First-principles data

When Co$_{12}$MoNb$_3$ (space group P4/mmm) (+1% biaxial strain in the (001) plane) is calculated with SevenNet-0 (machine-learned potential), the strain energy is 1.318 meV atom⁻¹ and the ⟨σ$_∥$⟩ (tension positive) is 1.698 GPa.

We ran Stillinger-Weber (force field) on ordered ZnSe$_{0.4}$Te$_{0.6}$ (space group I-4m2) (+3% uniaxial strain along [001], other dimensions held) and found that its strain energy is 6.768 meV atom⁻¹ and its axial stress under uniaxial loading (tensile positive) is 2.755 GPa.

When Hf$_4$Zn$_3$SnO$_{12}$ (space group Im-3) (+0.8% uniaxial strain along [110]) is calculated with PET-OMat-S (machine-learned potential), the strain energy is 0.472 meV atom⁻¹ and the axial stress under uniaxial loading (tensile positive) is 1.532 GPa.

When ordered Hf$_{0.5}$Zr$_{0.5}$Si$_{0.5}$Ge$_{0.5}$O$_4$ (space group I-4) (+2.25% shear strain between [110] and [001]) is calculated with PBE, the strain energy is 1.133 meV atom⁻¹ and the shearing stress (τ) is 1.540 GPa.

We ran PBE on Ga3AlAs2Sb2 (space group R3m) (+1.5% biaxial strain in the (0001) plane) and found that its strain energy is 4.029 meV atom⁻¹ and its ⟨σ$_∥$⟩ (tension positive) is 1.629 GPa.

When ordered Zr$_{0.5}$Ti$_{0.5}$SSe (space group P3m1) (-4.5% biaxial strain in the (0001) plane) is calculated with PBE+D3(BJ), the strain energy is 41.42 meV atom⁻¹ and the ⟨σ$_∥$⟩ (tension positive) is -7.024 GPa.

When Ni$_3$PtSi$_4$ (space group Pmc2$_1$) (+1% uniaxial strain along [100]) is calculated with SevenNet-l3i5 (machine-learned potential), the strain energy is 0.323 meV atom⁻¹ and the axial stress under uniaxial loading (tensile positive) is 0.818 GPa.

We ran PBEsol on ordered In$_{0.5}$Ga$_{0.5}$N (space group P3m1) (+4.5% biaxial strain in the (0001) plane, other dimensions held) and found that its strain energy is 53.03 meV atom⁻¹ and its ⟨σ$_∥$⟩ (tension positive) is 12.97 GPa.

When SiO$_2$ (space group Ima2) (+2% uniaxial strain along [100], other dimensions held) is calculated with non-SCC DFTB (tight binding), the strain energy is 2.129 meV atom⁻¹ and the axial stress under uniaxial loading (tensile positive) is 2.104 GPa.

We ran Stillinger-Weber (force field) on ordered Cd$_{0.8}$Zn$_{0.2}$S$_{0.6}$Se$_{0.4}$ (space group R3m) (+2.4% biaxial strain in the (0001) plane) and found that its strain energy is 11.75 meV atom⁻¹ and its ⟨σ$_∥$⟩ (tension positive) is 3.067 GPa.

When GaInS$_3$ (space group Cm) (-0.75% biaxial strain in the (010) plane) is calculated with PET-MAD-S 1.6+D3(BJ) (machine-learned potential), the strain energy is 0.959 meV atom⁻¹ and the ⟨σ$_∥$⟩ (tension positive) is -0.982 GPa.

When Mn3O4 (space group I41/amd) (-2.25% uniaxial strain along [001], other dimensions held) is calculated with MACE-MPA-0 (machine-learned potential) (remark: not the ground state), the strain energy is 2.825 meV atom⁻¹ and the axial stress under uniaxial loading (tensile positive) is -3.443 GPa.

When Al$_2$NiTa (space group I-4m2) (+3% uniaxial strain along [110]) is calculated with EAM (force field) (remark: doubtful: it relaxed to a cell whose proportions differ from the given one's by over 8%), the strain energy is 2.671 meV atom⁻¹ and the axial stress under uniaxial loading (tensile positive) is 1.784 GPa.

We ran MACE-MPA-0 (machine-learned potential) on calcite-type MnCO3 (+2% (10-10) biaxial strain, out-of-plane dimension fixed) and found that its strain energy is 5.663 meV atom⁻¹ and its ⟨σ$_∥$⟩ (tension positive) is 3.935 GPa.

We ran PET-MAD-S 1.6 (machine-learned potential) on BeGeCTe (space group I2$_1$2$_1$2$_1$) (+3% biaxial strain in the (010) plane) and found that its strain energy is 12.72 meV atom⁻¹ and its ⟨σ$_∥$⟩ (tension positive) is 3.861 GPa.

When Al$_2$GaLa$_2$As (space group Imm2) (+2.4% biaxial strain in the (001) plane) is calculated with PET-OMat-S (machine-learned potential), the strain energy is 8.850 meV atom⁻¹ and the ⟨σ$_∥$⟩ (tension positive) is 2.427 GPa.

We ran PBE on Ti$_2$PbBaO$_6$ (space group Imm2) (-1.5% biaxial strain in the (001) plane) and found that its strain energy is 5.620 meV atom⁻¹ and its ⟨σ$_∥$⟩ (tension positive) is -4.612 GPa.

We ran PBEsol on ordered Hg$_{0.5}$Zn$_{0.5}$S$_{0.5}$Se$_{0.5}$ (space group R3m) (+2% uniaxial strain along [0001]) and found that its strain energy is 2.334 meV atom⁻¹ and its axial stress under uniaxial loading (tensile positive) is 1.656 GPa.

When MoW$_2$O$_9$ (space group P-3m1) (+3% uniaxial strain along [0001]) is calculated with SevenNet-l3i5 (machine-learned potential), the strain energy is 6.497 meV atom⁻¹ and the axial stress under uniaxial loading (tensile positive) is 4.956 GPa.

When Cd3Hg3S5Se (space group P3m1) (-2% biaxial strain in the (0001) plane) is calculated with Stillinger-Weber (force field), the strain energy is 7.920 meV atom⁻¹ and the ⟨σ$_∥$⟩ (tension positive) is -2.548 GPa.

When FeNi (space group R-3m) (+2% uniaxial strain along [11-20]) is calculated with MACE-MPA-0 (machine-learned potential), the strain energy is 2.096 meV atom⁻¹ and the axial stress under uniaxial loading (tensile positive) is 2.760 GPa.

When high-temperature V$_3$O$_5$ (space group C2/c) (-3% biaxial strain in the (001) plane) is calculated with CHGNet 0.3.0 (machine-learned potential), the strain energy is 8.012 meV atom⁻¹ and the ⟨σ$_∥$⟩ (tension positive) is -4.065 GPa.

We ran MEAM (force field) on MnCo$_2$Fe$_3$ (space group P-3m1) (+1% biaxial strain in the (0001) plane) and found that its strain energy is 2.983 meV atom⁻¹ and its ⟨σ$_∥$⟩ (tension positive) is 4.027 GPa.

When ScInN2 (space group Pmm2) (-1.5% biaxial strain in the (001) plane) is calculated with MACE-MPA-0 (machine-learned potential), the strain energy is 6.666 meV atom⁻¹ and the ⟨σ$_∥$⟩ (tension positive) is -5.962 GPa.